DFT results

| formula | system | functional | remark | result |
|---|---|---|---|---|
| wet chemical oxidation of the Si-Ge bond in SiGe (cluster model Si(GeH$_3$)F$_2$-GeH$_3$) by HO$_2$⁻ in water | microsolvated by 3 additional H2O, c(etchant) = 1 mol/L, oxidation in multiple steps | ωB97M-V/SMD//B3LYP-D4 | this method missed its lab check; another path, with a much lower barrier, may be taken instead; ωB97M-V's barriers for Ge and SiGe are far above those from measured etch rates | ΔG‡(25 °C, largest rise from reactants or any earlier minimum) 28.0 kJ/mol; decadic logarithm of the Eyring–Polanyi rate per bond in s⁻¹ at 25 °C with etchant at 1 mol dm⁻³ 7.9 |
| aqueous cleavage of the Si-O bond of Si(CH(CH3)2)(OH)2-OSiH3 (a cluster model of a low-k film or a silane's monolayer) by HF with H3O⁺ | explicit solvation by 3 extra waters, 1 molar etchant in preassociated form, associative channel | PBE0-D3(BJ)/SMD//B3LYP-D4 | this method missed its lab check | ΔG‡(25 °C, largest rise from reactants or any earlier minimum) 71.9 kJ/mol; common logarithm of the transition-state theory (TST) rate per bond per second with 1 molar pre-associated etchant at 25 °C 0.2 |
| acid hydrolysis of the Ge–Cl bond in Ge(OH)$_3$-Cl by aqueous H$_3$O⁺ | 3 extra explicit H2O, [etchant] = 1 M, associative alternative to the lowest pathway found | ωB97M-V/SMD//B3LYP-D4 | this method missed its lab check; probably too high, as the hydronium must stay beside the bond | ΔG‡(25 °C, largest rise from reactants or any earlier minimum) 82.1 kJ/mol |
| aqueous Si-N scission with H$_3$PO$_4$ as the etching species (Si(OH)$_3$-NHBH$_2$ cluster for SiBN) | 3 extra explicit H2O, [etchant] = 1 M, associative alternative to the lowest pathway found | r2SCAN-D4/SMD//B3LYP-D4 | this method missed its lab check; ωB97M-V's Si-N barriers are far below those from measured etch rates | ΔG‡(25 °C, largest rise from reactants or any earlier minimum) 91.2 kJ/mol |
| the aqueous cleavage of the Si-H bond of Si(OH)F2-H by water | 3 further explicit waters, in pure water, associative path | r2SCAN-D4/SMD//B3LYP-D4 | this method missed its lab check | ΔG‡(25 °C, largest rise from reactants or any earlier minimum) 52.9 kJ/mol; base-10 logarithm of the per-bond Eyring rate (s⁻¹) in neat water at 25 °C 3.5 |
| aqueous Si(OH)$_2$F-CH$_2$SiH$_3$ + HF reaction (Si-C cleavage, SiC or SiCO cluster model) | associative pathway, second alternative to the lowest one located, 3 additional explicit waters, etchant concentration 1 mol/L | PBE0-D3(BJ)/SMD//B3LYP-D4 | this method missed its lab check | ΔG‡(25 °C, largest rise from reactants or any earlier minimum) 154.2 kJ/mol |
| the aqueous cleavage of the Hf-N bond of Hf(OH)3-NHHf(OH)3 (a cluster model of the oxidised surface of a nitride of Hf) by H3PO4 | 3 further explicit waters, etchant at 1 mol/L, a path on which the metal first binds the new group | PBE0-D3(BJ)/SMD//B3LYP-D4 | this method missed its lab check; rough, as its top isn't a saddle; the metal has fewer neighbors than in many solids, so may react far more easily than its film; the metal may hold too few waters; ωB97M-V's barriers on metals are below measured ones; forms with a further bridge, which can be much lower, were left out | ΔG‡(25 °C, largest rise from reactants or any earlier minimum) 65.7 kJ/mol; decadic logarithm of the Eyring–Polanyi rate per bond in s⁻¹ at 25 °C with etchant at 1 mol dm⁻³ 1.3 |
| aqueous reaction Si(NH$_2$)F$_2$-N(SiH$_3$)$_2$ + OH⁻ (Si–N scission, SiN_x cluster model) | 3 added explicit waters, c(etchant) = 1 mol/L, along the associative path | PBE0-D3(BJ)/SMD//B3LYP-D4 | this method missed its lab check; ωB97M-V's Si-N barriers are far below those from measured etch rates | ΔG‡(25 °C, largest rise from reactants or any earlier minimum) 60.2 kJ/mol; decadic logarithm of the Eyring–Polanyi rate per bond in s⁻¹ at 25 °C with etchant at 1 mol dm⁻³ 2.2 |